* C2N4O4S3 in C2/c: HSE06+D3(BJ) calculated band gap 2.63 eV